compound; system; theory; remark; ⁷¹Ga QCC (C_Q) [MHz]
amorphous Ga-Zn-O with Ga:Zn = 1:1; "Ga atom (bonded to 4 O; 3.84 Å from the defect) at interstitial H (charge +1; as a hydroxyl; nearest metals Ga at 2.4 Å, Zn at 2.6 Å, Ga at 3.2 Å, Zn at 3.4 Å and Zn at 3.6 Å)"; LAK on r²SCAN geometries; "such values missed their lab check; a learned potential made the glass; includes a lasting rearrangement of the glass; the sign means little, as η is near 1"; 5.6